First-principles data

Task: estimate the r²SCAN result for amorphous La0.8Sc0.2O1.5 on monolayer MoS2 (remark: a learned potential made the glass; this method failed its lab check).
Answer: gate dielectric density 5.677 g/cm3 and optical permittivity of the dielectric 4.173

Task: estimate the r²SCAN result for amorphous Si0.9Zr0.1O2 on GaN (remark: a learned potential made the glass).
Answer: gate dielectric density 2.468 g/cm3 and optical permittivity of the dielectric 2.275